compound  space group  case  method  result
(100)-oriented Sr2Pt2Ge surface  No. 43  half a layer of Ge termination above Sr  r²SCAN  outward displacement of the outermost Ge atoms relative to the slab centre -0.32 angstrom
(100)-oriented Y2ZnS4 surface  No. 62  Y termination above 2 S  r²SCAN  outward displacement of the outermost Y atoms relative to the slab centre -1.51 angstrom
kesterite Ag2ZnSnTe4  -  F replacing Te  r2SCAN+rVV10 with HSE06 band edges  FWHM at 300 K of the luminescence from hole capture by a centre of charge 0 0.26 eV
Ca0.375Sr0.625SnO3  Pnma  random alloy  HSE  calculated E_gap with SO coupling 3.75 eV; calculated minimum direct energy gap 3.93 eV; calculated bowing parameter b of the energy gap 0.13 eV